Calculated properties

Q: What does r2SCAN give for polar orthorhombic (Pca21) HfO2 with Mg on 3.12% of the cation sites and Ta on 6.25% of the cation sites (stress-free, one quasi-random Hf29Ta2MgO64 cell, single domain, axis 1 the long one and 3 along the polarization as counted from fluorite) (remark: not checked against measurements)?
A: The C44 is 94 GPa, the C55 is 89 GPa and the C66 is 131 GPa.

Task: estimate the r²SCAN+rVV10 result for Pca21 HfO₂ with S replacing 6.25% of the anions (stress-free, Hf32O60S4 cell, single domain, axis 1 the long one and 3 along the polarization as counted from fluorite) (remark: not checked against measurements).
Answer: C44 60 GPa, C55 95 GPa and C66 130 GPa